DFT results

Formula & Symmetry & Theory & Remark & Result \\
\hline
monoclinic LiPaMoO₄ & C2/m & hybrid DFT (HSE06) & - & max abs(m) in Mo atomic spheres 1.56 μ_B \\
Ca2RhO4 & I41/acd & hybrid DFT (HSE06) & - & max abs(m) in Rh atomic spheres 0.56 μ_B; max abs(m) in O atomic spheres 0.11 μ_B \\
trigonal Rb₃NaOs₂O₈ & P3̄m1 & hybrid DFT (HSE06) & - & max abs(m) in Os atomic spheres 0.69 μ_B; max abs(m) in O atomic spheres 0.18 μ_B \\
triclinic SmMn(SeO₃)₂Cl & P1̄ & hybrid DFT (HSE06) & 4f moments left out & max abs(m) in Mn atomic spheres 4.26 μ_B \\